Computed values

GGA-PBEsol gives PbAg2SrCl6 (space group R-3, #148) a lowest optical phonon frequency at Γ (imaginary shown as negative) of 36.73 cm^-1.
GGA-PBEsol predicts that Mg3Zn5S5Te3 (space group P3m1) has a lowest optical phonon frequency at Γ (imaginary shown as negative) of 18.52 cm^-1, a mean κ_lat (T = 300 K) of 3.997 W/mK, a lattice thermal conductivity perpendicular to the c axis at 300 K of 5.074 W/mK, a κ_L along the c axis at 300 K of 1.843 W/mK and a lattice thermal conductivity (κ_xx + κ_yy + κ_zz)/3 at 300 K with one isotope per element of 4.102 W/mK.
r²SCAN predicts that Pd2AuZn3 (space group P4/mmm) (at 2.5 GPa) has a lowest optical phonon frequency at Γ (imaginary shown as negative) of 62.95 cm^-1.
GGA-PBEsol gives ordered Sn0.125Ge0.125Si0.75 (space group Pm, #6) (under +2.25% shear between [100] and [001]) a lowest optical phonon frequency at Γ (imaginary shown as negative) of 43.09 cm^-1.
PET-OMAD-S (machine-learned potential) gives AlSc2N3 (space group C2/m, #12) a lowest optical phonon frequency at Γ (imaginary shown as negative) of 162.8 cm^-1, a mean κ_lat (T = 300 K) of 9.822 W/mK and a lattice thermal conductivity (κ_xx + κ_yy + κ_zz)/3 at 300 K with one isotope per element of 9.823 W/mK.
rVV10 predicts that HfWS2Te2 (space group P3m1) has a lowest optical phonon frequency at Γ (imaginary shown as negative) of 19.08 cm^-1.
HSE gives GdCuOSe (space group P4/nmm) (+2.25% uniaxial strain along [100], other dimensions held) a lowest optical phonon frequency at Γ (imaginary shown as negative) of 45.82 cm^-1.
r²SCAN gives Ga12Mn (space group Im-3, #204) (remark: doubtful) a lowest optical phonon frequency at Γ (imaginary shown as negative) of 54.14 cm^-1.
r²SCAN predicts that CaPbO2 (space group Pnma, #62) (8 GPa) has a lowest optical phonon frequency at Γ (imaginary shown as negative) of 34.87 cm^-1, a direction-averaged optical dielectric constant of 5.332 and an orientationally averaged refractive index in the long-wavelength limit of 2.309.
PET-OMat-S (machine-learned potential) predicts that VMg3O4 (space group P2/c, #13) ((100) plane strained biaxially by -3.6%) has a lowest optical phonon frequency at Γ (imaginary shown as negative) of 246.7 cm^-1.
GGA-PBEsol gives Bi2ZnCaBa (space group Cmc21, #36) ((001) plane strained biaxially by +1.5%) a lowest optical phonon frequency at Γ (imaginary shown as negative) of 39.30 cm^-1.
CHGNet 0.3.0 (machine-learned potential) predicts that Al3Ni5 (space group Cmmm, #65) ((010) plane strained biaxially by +2%) (remark: doubtful: it relaxed to a cell whose proportions differ from the given one's by over 8%) has a lowest optical phonon frequency at Γ (imaginary shown as negative) of 58.35 cm^-1.
GGA-PBEsol gives HfSc2MgN4 (space group P2/m, #10) (+3% axial strain along [100] at fixed cross-section) a lowest optical phonon frequency at Γ (imaginary shown as negative) of 110.0 cm^-1.
SG4 predicts that ZnNiGe (space group P4/nmm, #129) has a lowest optical phonon frequency at Γ (imaginary shown as negative) of 97.22 cm^-1.
HSE predicts that NaHSe (space group P21/m) has a lowest optical phonon frequency at Γ (imaginary shown as negative) of 52.59 cm^-1.
HSE06+D3 predicts that GaSBr (space group C2/m, #12) (lattice fixed to that of AlSBr) has a lowest optical phonon frequency at Γ (imaginary shown as negative) of 37.06 cm^-1.
PET-OMat-S (machine-learned potential) predicts that SnCdGe2P4 (space group I-4, #82) has a lowest optical phonon frequency at Γ (imaginary shown as negative) of 54.85 cm^-1.
GGA-PBEsol predicts that GaIn6As3Sb4 (space group Cm, #8) has a lowest optical phonon frequency at Γ (imaginary shown as negative) of 32.36 cm^-1.
HSE predicts that CaRbSbI6 (space group P312, #149) has a lowest optical phonon frequency at Γ (imaginary shown as negative) of 17.87 cm^-1.
DFT-LDA predicts that Ta2Pb (space group I4/mmm) (-3.6% biaxial strain in the (110) plane, other dimensions held) has a lowest optical phonon frequency at Γ (imaginary shown as negative) of 129.1 cm^-1.
GGA-PBEsol gives CaBaPCl (space group R3m, #160) a lowest optical phonon frequency at Γ (imaginary shown as negative) of 88.06 cm^-1, a direction-averaged optical dielectric constant of 5.900, a mean κ_lat (T = 300 K) of 1.237 W/mK, a lattice thermal conductivity perpendicular to the c axis at 300 K of 1.500 W/mK, a κ_L along the c axis at 300 K of 0.711 W/mK and a lattice thermal conductivity (κ_xx + κ_yy + κ_zz)/3 at 300 K with one isotope per element of 1.241 W/mK.
DFT-LDA predicts that GaAlSb2 (space group Pmm2) has a lowest optical phonon frequency at Γ (imaginary shown as negative) of 44.94 cm^-1.
r²SCAN gives Sn2Pb2HgTe5 (space group Imm2, #44) a lowest optical phonon frequency at Γ (imaginary shown as negative) of -27.60 cm^-1.
GGA-PBEsol gives Cu2BaGeS4 (space group P3121, #152) a lowest optical phonon frequency at Γ (imaginary shown as negative) of 47.38 cm^-1.